Calculated properties

We ran DFT (LDA) on PtIrSi2 (space group Pmn21) (+2% biaxial strain in the (001) plane) and found that its calculated band gap E$_g$ is 0.0 eV. We ran HSEsol on BIT (Bi$_4$Ti$_3$O$_{12}$) (space group C2/m) (under 4 GPa) and found that its calculated band gap E$_g$ is 3.2 eV. As measured, Bi4Ti3O12 (phase not stated) at ambient pressure has a band gap of 3.1 eV.